Computed values

Within PET-OMAD-S (machine-learned potential), Sn_Zr[0] (13-fold site) in rhombohedral Sn2Ni3Zr2 (R3m) (28-atom supercell, referenced to the pure elements) is found to have a formation energy of 2.27 eV.